Q: What does HSE06+D3(BJ) give for HfRe3S6Te2 (space group P3m1)?
A: The theoretical energy gap is 0.00 eV.

Task: estimate the hybrid DFT (HSE06) result for Pt5Au4 (space group I4/mmm).
Answer: theoretical energy gap 0.00 eV

Task: estimate the DFT (PBEsol) result for TaVWRu (space group P4mm) (-4.5% uniaxial strain along [110], other dimensions held).
Answer: theoretical energy gap 0.00 eV

Task: estimate the r²SCAN0 result for SnGeO4 (space group I-4m2) ((001) in-plane biaxial strain of +1%).
Answer: theoretical energy gap 4.25 eV